KLiZn3O4 [Cm] by DFT-r2SCAN -> electron band mass 0.33 m_0
monoclinic SrYInTe3 [C2/m] by DFT-r2SCAN -> electron band mass 0.52 m_0
trigonal AgCdScI6 [P312] by r2SCAN+rVV10 -> electron band mass 1.47 m_0
tetragonal KSn2I4Br [I4/mcm] by r2SCAN+rVV10 -> electron band mass 0.52 m_0
rhombohedral CaMg4SiSb2 [R-3m] by DFT-r2SCAN -> electron band mass 0.27 m_0
trigonal SrMnZnAs2 [P3m1] by DFT-r2SCAN -> electron band mass 0.72 m_0
tetragonal BaMgGeS4 [I-4] by DFT-r2SCAN -> electron band mass 0.54 m_0
RaZn2P2 [P-3m1] by DFT-r2SCAN -> electron band mass 0.42 m_0
triclinic Rb2Hg3Se4 [P-1] by r2SCAN+rVV10 -> electron band mass 0.22 m_0
trigonal Li3Cd2InS4 [P-3m1] by DFT-r2SCAN -> electron band mass 0.73 m_0
SrMg2Sb2 [P-3m1] by r2SCAN+rVV10 -> electron band mass 0.33 m_0
trigonal MgSb2O6 [P312] by DFT-r2SCAN -> electron band mass 0.26 m_0